Computed values

1. gaseous Pt(PF3)3: ωB97X-D3(BJ) net dipole moment 0.01 D
2. gaseous [ZrEt4]2: PBE0-D3(BJ) magnitude of the dipole moment 1.67 D, orbital energy of the HOMO -6.15 eV, computed frontier orbital energy gap 5.04 eV, zero-point vibrational energy 1342.3 kJ/mol, S°(298 K) 829 J/(mol K), harmonic wavenumber of the most intense infrared absorption 3017 1/cm
3. gaseous SiMe2F2, name: difluorodimethylsilane: ωB97M-V without VV10//ωB97X-D3(BJ) net dipole moment 2.36 D
4. gaseous YCp3(NHMe2): PBE0-D3(BJ) magnitude of the dipole moment 3.98 D, orbital energy of the HOMO -5.34 eV, computed frontier orbital energy gap 4.87 eV, zero-point vibrational energy 913.3 kJ/mol, S°(298 K) 589 J/(mol K), harmonic wavenumber of the most intense infrared absorption 796 1/cm